We ran HSE06 on r²SCAN geometries on a Ga atom (neighbours O at 1.79, 1.83, 1.85 and 1.90 Å; nearest metal Ga at 2.89 Å; 3.77 Å from the defect) at an O vacancy holding one H (charge 0; as H on metal; the missing O was bonded to 1 In and 2 Ga; nearest metals Ga at 1.7 Å, In at 1.9 Å, Ga at 2.3 Å, Ga at 3.3 Å and In at 3.4 Å) in amorphous In-Ga oxide (In:Ga = 1:5) (remark: not checked against measurements; a learned potential made the glass; this method's Ga and In couplings were 30 to 70% too small in two measured radicals; the isotropic part lacks core polarization; this form is never the stable one in HSE06) and found that its isotropic hyperfine coupling a_iso of gallium-69 is 72.1 MHz, its smallest-magnitude principal value of the ⁶⁹Ga hyperfine tensor is 68.6 MHz, its ⁶⁹Ga hyperfine coupling Ayy (intermediate-magnitude principal value) is 69.5 MHz and its ⁶⁹Ga HFC tensor principal value of greatest magnitude is 78.2 MHz.
When a pair made of a Mg dopant on an Al site and a N dopant on an O site in α-Al2O3 in R-3c (charge -1, spin 1/2, about C1 symmetry, nucleus: O with 4 Al at 1.85 to 1.97 Å, 2.66 Å from the atom with the most spin) is calculated with DFT-HSE06, the ¹⁷O hyperfine coupling (Axx + Ayy + Azz)/3 is -11.9 MHz, the axial component of the ¹⁷O hyperfine tensor, (A∥ − A_iso)/2 is -4.66 MHz, the ¹⁷O quadrupolar coupling constant CQ is 2.31 MHz, the quadrupolar asymmetry parameter ηQ is 0.41, the atomic spin population (Voronoi partitioning) is 0.026 electrons and the atomic s spin population ρs (PAW sphere) is 0.002 electrons.
We ran rev-vdW-DF2 on an ordered monolayer of the alkyne C10H18 (R-C≡CH → RCC* + ½ H2, R = octyl) on unmodified aluminum (111) (3.63 molecules per nm², 1 per cell) (remark: not checked against measurements; a thicker slab binds a little more weakly) and found that its monolayer formation energy per molecule from the uncoated substrate and the vapor (negative values favorable) is -1.13 eV and its areal reaction energy ΔE/A (uncoated surface and gas as reference, ΔE < 0 favorable) is -4.1 eV/nm².
We ran r²SCAN+rVV10 on the band of the rock of CH3 bonded to N (the highest in wavenumber of 3 such; one mode per cell) at the reacting site before the step NMe2* + H* → HNMe2 (earlier: HNMe2 dissociates at a bond to H) on Ir(111) (clean) (1.0 nm² cell) (remark: such values missed their lab check in r2SCAN+rVV10) and found that its ν̃_harm is 1194 cm-1 and its harmonic vibrational frequency upon H-to-D isotopic substitution is 1049 cm-1.
When the (010) surface of HfO2 in Pca21 (polar orthorhombic structure, axes b < c < a, 20.1 Å slab, with a stepped cut in a cell of 5.24 × 10.10 Å, for the O atom 0.21 Å below the outermost atom) is calculated with DFT-r2SCAN, the Bader charge is -1.21 e and the minimum O-Hf distance is 1.95 Å.
We ran HSE06-D3(BJ)//r²SCAN+rVV10 with a ωB97M-V cluster correction on the reaction O-AlMe(OiPr)* + N2H4 → O-Al(OiPr)(NHNH2)* + CH4 (co-reactant's ligand exchange; following O-H* + AlMe2(OiPr) → O-AlMe(OiPr)* + CH4; the grafted Al is bonded to one O and one OH of the surface) on (101) surface of α-cristobalite SiO2 with 4.9 Q³ silanols per nm² (1.63 nm² cell) (remark: r2SCAN+rVV10 missed its lab check on barriers) and found that its forward barrier from the adsorbed state is 1.66 eV, its relative energy of the TS (separated reactants = 0) is 0.73 eV and its reverse activation energy relative to the adsorbed products is 1.58 eV.
We ran DFT-HSE06 on Mg-substituted polar orthorhombic Hf0.75Zr0.25O2 with Mg on 3.12% of cation sites and 1.56% of the O sites vacant to compensate it (stress-free, one quasi-random Hf23Zr8MgO63 cell, single domain, axis 1 the long one and 3 along the polarization as counted from fluorite) (remark: not checked against measurements) and found that its elastic stiffness constant C11 is 355 GPa, its elastic stiffness constant C22 is 403 GPa, its elastic stiffness constant C33 is 404 GPa, its elastic stiffness constant C23 is 129 GPa, its elastic stiffness constant C13 is 101 GPa and its elastic stiffness constant C12 is 134 GPa.
We ran transition-state theory on r²SCAN+rVV10 on the etch step CF4(g) → CF3 (on 1 Si) + F (on 1 Si), with the surface's Si-Si parted (CF4 breaking its C-F bond) on clean Si(111)-(2×2) adatom–rest-atom surface (1.54 nm² cell) (remark: not checked against measurements; a spin crossing wasn't calculated) and found that its log10 of the reaction rate per free site (s⁻¹) from the gas at 1 Torr and 25 °C is -19.6, its log10 of the reaction rate per free site (s⁻¹) from the gas at 1 Torr and 250 °C is -9.8, its log10 of the reaction rate per free site (s⁻¹) from the gas at 1 Torr and 600 °C is -4.3, its log10 of the first-order rate constant in s⁻¹ for reaction of the adsorbed reactant at 25 °C is -13.0 and its log10 of the first-order rate constant in s⁻¹ for reaction of the adsorbed reactant at 250 °C is -2.0.
When a Cl atom (bonded to B; one of 3 alike) of intact adsorbed BCl3 on a-Si2N2O with 1.7 NH2/nm², 3.4 OH/nm² and 3.4 NH/nm² (coverage 0.85 per nm²) is calculated with r²SCAN ΔSCF on r²SCAN+rVV10 geometries (remark: not checked against measurements; one small patch, and a learned potential made the glass; the surface is metastable, as it has a lower form; a bond of the surface opens), the Cl 2p3/2 core-level shift (CLS) from the line of Cl bound to B in gas-phase BCl3 is -3.57 eV, the Cl 2p3/2 BE shift, initial-state part (reference: Cl bonded to B in gas-phase BCl3) is -2.23 eV and the screening contribution to the Cl 2p3/2 binding energy shift with respect to Cl bound to B in gaseous BCl3 is -1.34 eV.
When the gas-phase conversion of TaBr4I to TaBr3I2 via protonolysis by HI with release of HBr is calculated with PBE0-D3(BJ)//ωB97X-D3(BJ) (remark: the same calculation in ωB97M-V missed its lab check on transition metals' reaction enthalpies), the heat of reaction ΔH at 298 K is 8.8 kJ/mol.
When La-substituted polar orthorhombic HfO2 with La on 12.5% of cation sites and 3.12% of the O sites vacant to compensate it ((001) film at +2% biaxial strain, one quasi-random Hf28La4O62 cell, single domain, axis 1 the long one and 3 along the polarization as counted from fluorite) is calculated with r²SCAN+rVV10 (remark: not checked against measurements; the polar phase is strongly distorted), the elastic stiffness constant C11 is 250 GPa, the elastic stiffness constant C22 is 332 GPa, the elastic stiffness constant C33 is 344 GPa, the elastic stiffness constant C23 is 117 GPa, the elastic stiffness constant C13 is 90 GPa and the elastic stiffness constant C12 is 84 GPa.
We ran RPBE on grain boundary diffusion of Ir along the Σ5 (310)[001] symmetric tilt grain boundary in fcc Rh (remark: the same calculation in r2SCAN missed its lab check) and found that its iridium interstitial or interstitialcy migration barrier in the [001] direction is 0.35 eV.
When the reaction SiH4(g) → SiH3* + H* (dissociative adsorption; SiH3 goes to the In atom and H to the N atom) at two top atoms that face each other across a trough (bare In and bare N) on unpassivated clean InN(10-10) surface (1.61 nm² cell) is calculated with HSE06-D3(BJ)//r²SCAN+rVV10 (remark: not checked against measurements), the reactant adsorption energy (negative if bound) is -0.56 eV and the product energy referenced to the separated reactants, at the energetically preferred site found is -2.21 eV.
When Mo(CH2CHCHCH2)3 on Mo(110) with 9.1 preadsorbed CO per nm² (1.75 nm² cell) is calculated with RPBE//rev-vdW-DF2 (remark: the same calculation in rev-vdW-DF2 missed its lab check on clean surfaces; the program warned about an electronic state; includes a transfer of charge that depends on the cell, and is probably overstated), the energy of adsorption (negative = exothermic) is -0.33 eV.
We ran transition-state theory on rev-vdW-DF2 on a single Pt adatom on bare RuAl(110) (remark: the same calculation in r2SCAN+rVV10 missed its lab check on barriers) and found that its adatom hop rate per path along the easy diffusion direction at 25 °C is 1800 s⁻¹, its adatom hop rate per path along the easy diffusion direction at 100 °C is 120000 s⁻¹, its adatom hop rate per path along the easy diffusion direction at 250 °C is 1.4e+07 s⁻¹ and its adatom hop rate per path along the easy diffusion direction at 400 °C is 1.9e+08 s⁻¹.
We ran DFT-HSE06 on O_i near the a-La2O3/a-SiO2 interface (3.3 Å into the amorphous La2O3 from interface 1, bonded to 3 La + 1 O at charge 0, bonded to 4 La at charge -2, Fermi level at the VBM of amorphous La2O3, against O2 molecules) (remark: one site in one model; the defect moves or rebonds away from this site; not converged with the cell's size; not checked against measurements) and found that its defect formation energy in charge state -2 is 3.12 eV.
We ran r²SCAN+rVV10 on rescaled r²SCAN geometries on Cl migration by the interstitial mechanism in W2C in P-31m (remark: not checked against measurements; reaching this path from the most stable site may cost more; by separate channels that join only at a higher energy) and found that its energy barrier to diffusion parallel to the (001) plane uncorrected for zero-point vibrations is 1.28 eV and its diffusion barrier in the (001) plane with r2SCAN zero-point correction is 1.27 eV.
When intermediate no. 3 in the aqueous reaction of the HF2⁻ anion that cleaves the Si-N bond of Si(NH2)2(OH)-NHSiH3, a silicon-nitride cluster model (1 further explicit water, etchant at 1 mol/L, associative path; at this point: adduct) is calculated with ωB97M-V/SMD//B3LYP-D4, the Si-N Wiberg bond order (bond to the leaving group) is 0.42, the intrinsic atomic orbital partial charge on the central silicon atom is 1.78 e, the IAO charge q(N) of the leaving atom is -0.96 e and the Wiberg bond index (WBI) for the new Si-F bond is 0.54.
We ran RPBE//rev-vdW-DF2 on the reaction MeCpH* → (MeCp)* + H* on Hf/N-terminated HfN(100) (MeCpH: 1-methylcyclopentadiene) (remark: not checked against measurements) and found that its energy of reaction with all species adsorbed separately is -0.66 eV.
When O-deficient, In-doped monoclinic HfO2 (P21/c), 6.25% of cation sites holding In and 1.56% of O sites empty for charge neutrality (clamped to the polar phase's (111) plane at 0% biaxial strain, in its own lowest orientation, one quasi-random Hf30In2O63 cell) is calculated with HSE06 on r²SCAN+rVV10 geometries (remark: not checked against measurements; the monoclinic phase is strongly distorted), the computed band-gap energy (counting any defect levels) is 5.11 eV.
We ran r²SCAN on HSE06 geometries on a pair made of a Li dopant on a Ga site and a Mg dopant on a Ga site in wurtzite GaN in P6_3mc (charge -1, spin 1, about Cs symmetry, nucleus: N with 3 Ga at 1.96 Å and 1 Li at 2.27 Å, 3.55 Å from the atom with the most spin) and found that its e²Qq/h (¹⁴N) is 3.38 MHz and its atomic spin population (Voronoi partitioning) is 0.669 electrons.
We ran PBEsol ΔSCF on r²SCAN+rVV10 geometries on a Ta atom (in C8H24N4Ta; bonded to 4 N, and to Ge of the surface) of the adsorbed product of the step Ta(NMe2)5 → Ta(NMe2)4* + NMe2* on clean Ge(100)-p(2×2) with buckled dimers (coverage 0.78 per nm²) (remark: not checked against measurements; the product may have lower forms; less sure, as electrons probably drifted into a level that the hole pulls down; less sure for a transition metal in a compound) and found that its Ta 4f7/2 core-level shift vs. Ta bonded to 5 N in gas-phase pentakis(dimethylamido)tantalum is 0.23 eV.
When the overall reaction WBr5 (g) + 5 SiH(CH3)3 (g) → W (s) + 5 SiBr(CH3)3 (g) + 5/2 H2 (g) is calculated with RPBE//rev-vdW-DF2 (remark: this method missed its lab check, putting depositions too far uphill), the ΔEel for the reaction is -3.61 eV, the Gibbs free energy change at 200 °C for gaseous reactants and products each at 1 bar is -4.30 eV, the Gibbs free energy change at 300 °C for gaseous reactants and products each at 1 bar is -4.42 eV and the Gibbs free energy change at 400 °C for gaseous reactants and products each at 1 bar is -4.56 eV.
We ran r²SCAN+rVV10 on wurtzite ZnS doped with 50% Mg on the cation sites (stress-free, one quasi-random Zn24Mg24S48 cell) (remark: the same calculation in HSE06 missed its lab check) and found that its computed band-gap energy (counting any defect levels) is 3.34 eV.